{"formula": "Sr3CaB8O16(0 0 1) surface", "sg": "P2", "xc": "r2SCAN", "E_surf [J m-2]": 0.38}